Relaxed structures from a DFT study of interstitial Si at the Si core of the Lomer edge dislocation in SiC (F-43m)

They can include metastable forms and reference structures, such as a clean host or a free molecule. Learned potentials proposed many of the starting structures, and made any amorphous part.

The defect in the dipole's cell (C280Si281, charge +2), relaxed in r2SCAN:
561
Lattice="15.3561 -15.482 -1.5404 15.3562 15.482 1.5401 0 0 12.3218" pbc="T T T"
Si 15.252 -13.832 0
C 16.892 -12.724 0
C 13.882 -12.648 0
Si 15.74 -9.392 0
Si 18.827 -9.448 0
Si 12.732 -9.312 0
Si 9.729 -9.201 0
C 20.444 -8.377 0
C 14.271 -8.255 0
C 17.314 -8.309 0
C 8.19 -8.182 0
C 11.267 -8.195 0
Si 6.646 -5.157 0
Si 9.724 -5.15 0.001
Si 12.734 -5.058 0.001
Si 15.741 -4.991 0
Si 18.831 -4.958 0
Si 21.97 -4.891 0
Si 25.115 -4.888 0
C 8.182 -4.155 0.004
C 5.169 -4.055 -0.002
C 11.187 -4.032 0.002
C 14.17 -3.902 -0.001
C 17.226 -3.867 0
C 20.347 -3.801 0
C 26.735 -3.801 0
C 23.541 -3.704 0
Si 6.901 -1.05 0.009
Si 9.399 -0.979 0.033
Si 4.011 -0.769 -0.038
Si 12.27 -0.679 -0.005
Si 1.046 -0.611 -0.002
Si 15.294 -0.588 -0.001
Si 18.38 -0.521 0
Si 28.692 -0.527 -0.001
Si 21.559 -0.368 0
Si 25.52 -0.369 0
C 15.013 -14.917 1.541
Si 14.057 -11.561 1.541
Si 17.097 -11.633 1.542
C 18.755 -10.57 1.539
C 15.651 -10.484 1.541
C 12.669 -10.365 1.541
Si 8.189 -7.176 1.541
Si 11.271 -7.177 1.541
Si 14.284 -7.187 1.541
Si 17.328 -7.196 1.54
Si 20.443 -7.219 1.539
Si 23.55 -7.217 1.54
C 6.642 -6.163 1.541
C 9.732 -6.159 1.541
C 12.772 -6.102 1.541
C 15.79 -6.082 1.54
C 18.875 -6.088 1.54
C 21.993 -6.051 1.54
Si 8.177 -3.166 1.541
Si 5.205 -3.037 1.541
Si 11.131 -2.998 1.54
Si 14.064 -2.825 1.54
Si 17.117 -2.766 1.54
Si 20.268 -2.675 1.54
Si 26.809 -2.676 1.541
Si 23.539 -2.545 1.54
C 6.743 -2.045 1.54
C 9.58 -2.009 1.541
C 3.859 -1.803 1.541
C 12.462 -1.754 1.54
C 15.486 -1.674 1.54
C 18.576 -1.618 1.54
C 28.497 -1.623 1.54
C 21.779 -1.486 1.54
C 25.3 -1.487 1.54
Si 7.899 0.996 1.541
Si 5.67 1.173 1.54
Si 10.478 1.502 1.541
Si 2.895 1.558 1.54
Si 13.453 1.609 1.54
Si 16.473 1.663 1.54
Si 19.464 1.758 1.54
Si 27.623 1.756 1.54
Si 22.26 2.087 1.54
Si 24.829 2.086 1.54
C 8.784 2.528 1.541
C 4.619 2.641 1.54
C 11.823 2.703 1.54
C 14.853 2.768 1.54
C 17.855 2.835 1.54
C 20.715 3.055 1.54
C 26.376 3.055 1.54
C 23.546 3.326 1.54
Si 6.643 5.924 1.54
Si 9.795 5.969 1.54
Si 12.936 6.053 1.54
Si 16.004 6.092 1.54
Si 19.006 6.169 1.54
Si 22.009 6.28 1.54
C 8.203 7.095 1.54
C 11.325 7.137 1.54
C 14.437 7.185 1.54
C 17.468 7.226 1.54
C 20.47 7.286 1.54
Si 18.982 10.405 1.538
Si 12.898 10.526 1.54
Si 15.978 10.479 1.538
C 14.496 11.61 1.539
C 17.541 11.557 1.535
Si 9.4 -0.979 3.048
Si 15.279 -13.828 3.081
C 16.938 -12.728 3.08
C 13.898 -12.649 3.081
Si 15.739 -9.392 3.082
Si 18.824 -9.448 3.08
Si 12.732 -9.312 3.081
Si 9.728 -9.201 3.081
C 20.441 -8.378 3.075
C 14.271 -8.255 3.081
C 17.313 -8.309 3.08
C 8.19 -8.183 3.081
C 11.267 -8.195 3.081
Si 6.646 -5.157 3.081
Si 9.724 -5.15 3.08
Si 12.734 -5.058 3.08
Si 15.74 -4.991 3.081
Si 18.831 -4.959 3.08
Si 21.969 -4.891 3.081
Si 25.114 -4.889 3.082
C 8.182 -4.155 3.077
C 5.169 -4.055 3.084
C 11.187 -4.032 3.079
C 14.17 -3.902 3.082
C 17.226 -3.867 3.081
C 20.347 -3.801 3.081
C 26.734 -3.8 3.082
C 23.541 -3.704 3.081
Si 6.901 -1.05 3.072
Si 4.011 -0.769 3.119
Si 12.27 -0.679 3.086
Si 1.046 -0.611 3.083
Si 15.294 -0.588 3.082
Si 18.38 -0.521 3.081
Si 28.692 -0.526 3.081
Si 21.559 -0.368 3.081
Si 25.52 -0.369 3.081
C 10.577 0.4 3.075
C 2.698 0.482 3.085
C 13.635 0.518 3.08
C 16.7 0.574 3.081
C 19.78 0.671 3.081
C 27.3 0.67 3.081
C 22.727 1.069 3.081
C 24.358 1.069 3.081
Si 8.33 3.62 3.112
Si 4.885 3.741 3.082
Si 11.556 3.788 3.091
Si 14.657 3.858 3.082
Si 17.684 3.922 3.081
Si 20.621 4.104 3.081
Si 26.472 4.104 3.081
Si 23.547 4.29 3.081
C 6.634 4.726 3.058
C 9.854 4.819 3.092
C 13.025 4.945 3.087
C 16.098 5.004 3.083
C 19.071 5.118 3.081
C 22.021 5.278 3.081
C 25.073 5.278 3.081
Si 11.305 8.281 3.084
Si 14.409 8.289 3.083
Si 17.445 8.288 3.081
Si 20.461 8.3 3.081
C 9.743 9.436 3.081
C 12.864 9.404 3.082
C 15.94 9.396 3.082
C 18.955 9.369 3.081
Si 17.629 12.621 3.081
Si 14.595 12.705 3.081
C 16.218 13.788 3.081
C 5.638 0.25 3.154
C 15.044 -14.912 4.621
Si 14.061 -11.561 4.622
Si 17.106 -11.633 4.622
C 18.751 -10.569 4.62
C 15.654 -10.486 4.621
C 12.671 -10.366 4.622
Si 8.189 -7.175 4.621
Si 11.27 -7.176 4.621
Si 14.283 -7.187 4.621
Si 17.326 -7.196 4.621
Si 20.442 -7.22 4.619
Si 23.545 -7.219 4.622
C 6.644 -6.162 4.621
C 9.732 -6.158 4.62
C 12.771 -6.101 4.62
C 15.789 -6.082 4.621
C 18.874 -6.089 4.62
C 21.991 -6.052 4.62
Si 8.184 -3.156 4.612
Si 5.222 -3.022 4.623
Si 11.121 -2.983 4.61
Si 14.059 -2.822 4.624
Si 17.114 -2.766 4.622
Si 20.266 -2.675 4.621
Si 26.811 -2.675 4.622
Si 23.539 -2.545 4.621
C 6.763 -2.032 4.622
C 9.575 -1.987 4.597
C 3.864 -1.809 4.65
C 12.46 -1.75 4.623
C 15.483 -1.673 4.622
C 18.574 -1.617 4.622
C 28.502 -1.621 4.622
C 21.778 -1.486 4.621
C 25.302 -1.487 4.621
Si 6.11 1.39 4.625
Si 10.196 1.457 4.626
Si 2.987 1.577 4.621
Si 13.371 1.601 4.622
Si 16.446 1.661 4.621
Si 19.454 1.758 4.621
Si 27.632 1.756 4.621
Si 22.258 2.086 4.621
Si 24.83 2.086 4.621
C 8.261 2.403 4.592
C 4.734 2.644 4.619
C 11.641 2.666 4.619
C 14.794 2.763 4.621
C 17.834 2.834 4.621
C 20.708 3.053 4.621
C 26.38 3.054 4.621
C 23.545 3.325 4.621
Si 6.637 5.921 4.617
Si 9.786 5.963 4.633
Si 12.928 6.052 4.628
Si 16 6.091 4.623
Si 19.004 6.168 4.622
Si 22.008 6.28 4.621
C 8.197 7.093 4.619
C 11.318 7.136 4.628
C 14.432 7.184 4.625
C 17.466 7.225 4.623
C 20.469 7.285 4.622
Si 18.981 10.405 4.624
Si 12.897 10.526 4.623
Si 15.977 10.479 4.624
C 14.496 11.61 4.623
C 17.54 11.557 4.627
Si 15.293 -13.825 6.161
C 13.905 -12.65 6.161
C 16.952 -12.729 6.161
Si 15.739 -9.392 6.162
Si 18.821 -9.448 6.161
Si 12.731 -9.311 6.161
Si 9.728 -9.201 6.161
C 20.434 -8.373 6.161
C 14.269 -8.254 6.162
C 17.311 -8.308 6.161
C 8.19 -8.182 6.162
C 11.266 -8.193 6.162
Si 6.652 -5.151 6.16
Si 9.725 -5.144 6.158
Si 12.731 -5.053 6.157
Si 15.739 -4.99 6.162
Si 18.83 -4.959 6.161
Si 21.968 -4.891 6.161
Si 25.114 -4.889 6.162
C 5.177 -4.052 6.162
C 8.188 -4.148 6.155
C 11.185 -4.025 6.153
C 14.169 -3.901 6.162
C 17.225 -3.867 6.162
C 20.346 -3.801 6.161
C 26.736 -3.8 6.162
C 23.54 -3.704 6.161
Si 7.026 -1.026 6.172
Si 9.331 -1.001 6.168
Si 4.131 -0.701 6.169
Si 12.219 -0.667 6.164
Si 1.089 -0.598 6.162
Si 15.273 -0.584 6.162
Si 18.371 -0.52 6.161
Si 28.708 -0.523 6.161
Si 21.557 -0.368 6.161
Si 25.525 -0.369 6.161
C 5.86 0.363 6.171
C 10.496 0.391 6.16
C 2.769 0.502 6.162
C 13.597 0.519 6.161
C 16.682 0.576 6.161
C 19.772 0.672 6.161
C 27.312 0.671 6.161
C 22.726 1.069 6.161
C 24.36 1.069 6.161
Si 8.2 3.567 6.159
Si 4.893 3.757 6.163
Si 11.492 3.77 6.164
Si 14.629 3.855 6.162
Si 17.672 3.922 6.162
Si 20.616 4.103 6.161
Si 26.474 4.104 6.161
Si 23.545 4.289 6.161
C 6.599 4.756 6.155
C 9.793 4.776 6.16
C 12.989 4.926 6.162
C 16.082 4.998 6.162
C 19.064 5.115 6.162
C 22.019 5.277 6.162
C 25.073 5.277 6.161
Si 11.3 8.279 6.166
Si 14.406 8.288 6.165
Si 17.445 8.287 6.163
Si 20.463 8.301 6.162
C 9.74 9.435 6.162
C 12.862 9.403 6.165
C 15.939 9.395 6.165
C 18.955 9.368 6.163
Si 17.637 12.623 6.176
Si 14.602 12.709 6.164
C 16.228 13.792 6.165
C 15.044 -14.912 7.701
Si 14.061 -11.561 7.701
Si 17.106 -11.633 7.7
C 18.751 -10.569 7.702
C 15.654 -10.486 7.701
C 12.671 -10.366 7.701
Si 8.191 -7.172 7.701
Si 11.269 -7.173 7.701
Si 14.281 -7.184 7.701
Si 17.326 -7.196 7.702
Si 20.441 -7.22 7.703
Si 23.545 -7.219 7.701
C 6.648 -6.158 7.701
C 9.732 -6.153 7.701
C 12.767 -6.095 7.701
C 15.789 -6.081 7.701
C 18.873 -6.089 7.703
C 21.991 -6.052 7.702
Si 8.188 -3.156 7.701
Si 5.24 -3.016 7.701
Si 11.124 -2.992 7.701
Si 14.053 -2.818 7.701
Si 17.111 -2.764 7.701
Si 20.265 -2.674 7.701
Si 26.816 -2.674 7.701
Si 23.54 -2.545 7.701
C 6.761 -2.042 7.701
C 9.599 -2.022 7.701
C 3.905 -1.775 7.702
C 12.454 -1.748 7.701
C 15.478 -1.671 7.701
C 18.571 -1.616 7.701
C 28.511 -1.619 7.701
C 21.777 -1.486 7.701
C 25.306 -1.486 7.701
Si 6.213 1.436 7.702
Si 10.161 1.45 7.701
Si 3.022 1.59 7.702
Si 13.351 1.603 7.701
Si 16.436 1.663 7.701
Si 19.449 1.758 7.701
Si 27.637 1.757 7.701
Si 22.257 2.086 7.701
Si 24.831 2.086 7.701
C 8.195 2.398 7.702
C 4.763 2.648 7.702
C 11.614 2.661 7.701
C 14.78 2.761 7.701
C 17.828 2.833 7.701
C 20.706 3.052 7.701
C 26.383 3.053 7.701
C 23.545 3.325 7.701
Si 6.625 5.929 7.702
Si 9.761 5.94 7.702
Si 12.914 6.042 7.701
Si 15.994 6.089 7.702
Si 19.002 6.168 7.702
Si 22.008 6.28 7.702
C 8.189 7.093 7.702
C 11.304 7.123 7.702
C 14.423 7.177 7.702
C 17.462 7.223 7.702
C 20.468 7.285 7.702
Si 18.988 10.409 7.702
Si 12.899 10.528 7.703
Si 15.981 10.48 7.706
C 14.501 11.612 7.703
C 17.544 11.556 7.71
Si 15.279 -13.828 9.242
C 16.938 -12.728 9.242
C 13.898 -12.649 9.241
Si 15.738 -9.391 9.24
Si 18.824 -9.448 9.242
Si 12.731 -9.311 9.241
Si 9.729 -9.2 9.241
C 20.441 -8.378 9.247
C 14.269 -8.253 9.24
C 17.312 -8.309 9.242
C 8.191 -8.181 9.241
C 11.266 -8.193 9.241
Si 6.653 -5.151 9.243
Si 9.725 -5.144 9.244
Si 12.731 -5.053 9.246
Si 15.739 -4.99 9.241
Si 18.83 -4.958 9.242
Si 21.969 -4.891 9.241
Si 25.115 -4.889 9.24
C 5.177 -4.053 9.241
C 8.188 -4.149 9.248
C 14.169 -3.901 9.241
C 17.224 -3.866 9.241
C 20.346 -3.801 9.241
C 26.737 -3.8 9.24
C 23.541 -3.704 9.241
Si 7.026 -1.026 9.231
Si 9.331 -1.001 9.235
Si 4.131 -0.701 9.234
Si 12.219 -0.667 9.239
Si 1.089 -0.598 9.241
Si 15.273 -0.584 9.241
Si 18.371 -0.52 9.241
Si 28.709 -0.523 9.241
Si 21.557 -0.368 9.241
Si 25.525 -0.369 9.241
C 5.86 0.363 9.232
C 10.496 0.391 9.243
C 2.769 0.502 9.241
C 13.597 0.519 9.241
C 16.682 0.576 9.241
C 19.772 0.672 9.241
C 27.313 0.671 9.241
C 22.726 1.069 9.241
C 24.36 1.069 9.241
Si 8.2 3.567 9.244
Si 4.893 3.757 9.24
Si 11.492 3.77 9.239
Si 14.629 3.855 9.241
Si 17.672 3.921 9.241
Si 20.617 4.103 9.241
Si 26.474 4.104 9.241
Si 23.546 4.289 9.241
C 6.599 4.756 9.248
C 9.793 4.776 9.243
C 12.989 4.926 9.241
C 16.082 4.998 9.241
C 19.064 5.115 9.241
C 22.019 5.276 9.241
C 25.073 5.277 9.241
Si 11.3 8.279 9.237
Si 14.406 8.287 9.239
Si 17.447 8.288 9.241
Si 20.466 8.303 9.241
C 9.741 9.434 9.241
C 12.862 9.403 9.239
C 15.938 9.391 9.24
C 18.959 9.369 9.241
Si 17.662 12.643 9.242
Si 14.612 12.713 9.241
C 16.245 13.8 9.242
C 11.185 -4.025 9.25
C 15.013 -14.917 10.781
Si 14.056 -11.561 10.781
Si 17.097 -11.633 10.78
C 18.755 -10.57 10.783
C 15.651 -10.483 10.781
C 12.669 -10.364 10.781
Si 8.19 -7.175 10.782
Si 11.27 -7.176 10.782
Si 14.284 -7.187 10.782
Si 17.327 -7.196 10.782
Si 20.443 -7.219 10.783
Si 23.55 -7.217 10.781
C 6.645 -6.162 10.782
C 9.732 -6.158 10.783
C 12.772 -6.102 10.783
C 15.79 -6.082 10.781
C 18.875 -6.088 10.782
C 21.993 -6.051 10.782
Si 8.184 -3.157 10.791
Si 5.223 -3.022 10.78
Si 11.121 -2.983 10.793
Si 14.059 -2.822 10.779
Si 17.114 -2.765 10.781
Si 20.267 -2.674 10.781
Si 26.812 -2.676 10.781
Si 23.54 -2.545 10.781
C 6.763 -2.032 10.781
C 9.576 -1.987 10.805
C 3.864 -1.81 10.753
C 12.46 -1.75 10.779
C 15.482 -1.673 10.781
C 18.574 -1.617 10.781
C 28.502 -1.622 10.78
C 21.778 -1.486 10.781
C 25.303 -1.487 10.781
Si 6.11 1.39 10.778
Si 10.196 1.457 10.777
Si 2.987 1.577 10.782
Si 13.371 1.601 10.781
Si 16.446 1.661 10.782
Si 19.454 1.758 10.782
Si 27.632 1.756 10.782
Si 22.258 2.086 10.782
Si 24.83 2.086 10.782
C 8.261 2.403 10.811
C 4.733 2.644 10.784
C 11.641 2.666 10.784
C 14.794 2.763 10.782
C 17.834 2.834 10.782
C 20.709 3.053 10.782
C 26.38 3.054 10.781
C 23.545 3.325 10.782
Si 6.637 5.921 10.786
Si 9.786 5.963 10.77
Si 12.928 6.052 10.775
Si 16 6.091 10.779
Si 19.006 6.169 10.781
Si 22.009 6.28 10.781
C 8.197 7.093 10.784
C 11.318 7.135 10.775
C 14.432 7.183 10.778
C 17.467 7.225 10.78
C 20.471 7.286 10.781
Si 18.989 10.408 10.781
Si 12.9 10.527 10.779
Si 15.981 10.479 10.776
C 14.501 11.611 10.779
C 17.544 11.555 10.773
C 5.638 0.25 12.249
C 10.576 0.4 12.328
C 2.698 0.482 12.318
C 13.635 0.518 12.323
C 16.7 0.574 12.322
C 19.78 0.671 12.322
C 27.3 0.67 12.321
C 22.727 1.069 12.322
C 24.358 1.069 12.322
Si 8.329 3.62 12.291
Si 4.885 3.741 12.321
Si 11.556 3.788 12.312
Si 14.657 3.858 12.321
Si 17.684 3.922 12.322
Si 20.621 4.104 12.322
Si 26.472 4.105 12.322
Si 23.547 4.29 12.322
C 6.633 4.726 12.344
C 9.854 4.819 12.31
C 13.025 4.945 12.316
C 16.099 5.004 12.32
C 19.071 5.118 12.321
C 22.021 5.278 12.321
C 25.073 5.279 12.321
Si 11.305 8.281 12.319
Si 14.41 8.289 12.319
Si 17.447 8.287 12.32
Si 20.464 8.301 12.321
C 9.744 9.436 12.321
C 12.865 9.404 12.32
C 15.941 9.395 12.319
C 18.956 9.368 12.32
Si 17.637 12.623 12.307
Si 14.602 12.708 12.319
C 16.228 13.792 12.318
